Computed values

When the potassium lithium oxide K7LiO4 [P-43m] is calculated with r2SCAN meta-GGA, the mean atomic volume is 20.1 Å3/atom. When Cs4RbCuSb2 [R-3m] is calculated with DFT (PBEsol), the hole effective mass m_h* harmonically averaged over directions is 0.848 m₀, the G_H is 4.22 GPa, the E_VRH is 11.52 GPa, the elastic stiffness constant C11 is 25.34 GPa and the elastic stiffness constant C12 is 12.23 GPa. We ran DFT (PBEsol) on the (010) facet of WCo5Pt6 intermetallic [Cmmm] (11.3 Å film) and found that its electron work function is 5.14 eV. When the (001) facet of nickel tin arsenide Ni2SnAs [Pmmn] (13.0 Å film) is calculated with mBEEF (remark: doubtful: it includes the strain energy of another functional's geometry), the surface energy γ is 1.08 J m⁻². We ran PBEsol+D3(BJ) on the rubidium potassium magnesium hydride RbKMgH4 [I4mm] (remark: doubtful: it includes the strain energy of another functional's geometry) and found that its formation energy per atom is -0.33 eV atom⁻¹. We ran DFT (PBEsol) on Sr6S5Se [C2/m] and found that its hole effective mass m_h* harmonically averaged over directions is 0.492 m₀. When the neutral Li_{i} defect in Ca2GeP2 [Cmc2_1] (30-atom cell, from the pure elements) is calculated with PBEsol+D3 (remark: doubtful: it includes the strain energy of another functional's geometry), the E_f is -0.19 eV. When the In_{Be} defect in alpha-beryllia (1 in 18) is calculated with DFT-LDA, the theoretical largest spacing between adjacent energy levels near the Fermi level is 4.255 eV and the theoretical HOMO-LUMO gap is 0.000 eV. Measurements on undoped BeO (P63mc) find a band gap of 10.6 eV.